First-principles data

According to MS-PBEl, the MgNbPt2 (110) surface in P4/mmm, tetragonal (10.1 Å thin film) has an electronic DOS in a window of about ±0.2 eV centered on the Fermi energy of 0.613 states/eV per atom. At the PBEsol level, the Mg2Tl (10-10) surface in P-62m, hexagonal (14.1 Å thin film) (remark: doubtful) shows an electronic DOS in a window of about ±0.2 eV centered on the Fermi energy of 0.374 states/eV per atom. According to PBEsol, the SrMgAu5 (100) surface in I-4m2, tetragonal (14.3 Å thin film) has an electronic DOS in a window of about ±0.2 eV centered on the Fermi energy of 0.284 states/eV per atom. According to r2SCAN, the ScZr2Co (100) surface in Pnma, orthorhombic (6.2 Å thin film) has an electronic DOS in a window of about ±0.2 eV centered on the Fermi energy of 1.248 states/eV per atom. According to PBEsol, BaSn3 in P63/mmc, hexagonal (remark: doubtful) has an electronic DOS in a window of about ±0.2 eV centered on the Fermi energy of 0.447 states/eV per atom. According to PBEsol, Hf2TaSi2 in P4/mbm, tetragonal has an electronic DOS in a window of about ±0.2 eV centered on the Fermi energy of 0.375 states/eV per atom, a Voigt–Reuss–Hill shear modulus of 119.4 GPa, a VRH-averaged elastic modulus E of 291.9 GPa, an elastic constant C11 of 354.7 GPa, an elastic constant C12 of 88.56 GPa and an elastic constant C13 of 114.8 GPa. According to rMS-RPBEl, the La6AlSb2 (10-10) surface in P-62m, hexagonal (22.0 Å thin film) has an electronic DOS in a window of about ±0.2 eV centered on the Fermi energy of 1.372 states/eV per atom. According to PBEsol, the Hf5MnFe4 (110) surface in P4/mmm, tetragonal (4.4 Å thin film) has an electronic DOS in a window of about ±0.2 eV centered on the Fermi energy of 1.484 states/eV per atom, a near-EF spin polarization of -51.31 % and a largest atomic spin magnetic moment of 2.280 μ_B.